Computed values

ZrSc3In2Al2 (space group I4mm, No. 107) | DFT (PBEsol) | volume: 20.1 Å3/atom
RuPb2 (space group I4/mcm, No. 140) | r2SCAN+SOC | volume: 21.7 Å3/atom
Ti2Nb3Fe (space group R-3m, No. 166) | DFT (PBEsol) | volume: 16.6 Å3/atom
Ga3AlAs2Sb2 (space group Pmm2), +1.6% biaxial strain in the (100) plane | TM | volume: 26.0 Å3/atom